Simulation summary

With LAK, we obtain for TiNbC [#160] a density of states within about 0.2 eV of the Fermi level of 0.661 states/eV per atom and a mean Fermi velocity of 3.669 10⁵ m/s.

With DFT-PBEsol, we obtain for Ta3W5 [#25] a density of states within about 0.2 eV of the Fermi level of 0.782 states/eV per atom, a shear modulus (Hill average) of 95.19 GPa, a Young's modulus (Hill average) of 255.9 GPa, a Poisson's ratio (Hill average) of 0.344, a longitudinal speed of sound in a polycrystal of 4.682 km/s and a transverse speed of sound in a polycrystal of 2.283 km/s.

Calculations on Sr2AgCd [#38] with DFT (r2SCAN) yield a density of states within about 0.2 eV of the Fermi level of 0.683 states/eV per atom and a mean Fermi velocity of 4.510 10⁵ m/s.

With SCAN+rVV10, we obtain for CsAgAsCl6 [#5] (+0.5% uniaxial strain along [001]) (remark: doubtful: the average over energy may be far from the value at the Fermi level itself, and can even change the other way) a density of states within about 0.2 eV of the Fermi level of 0.581 states/eV per atom.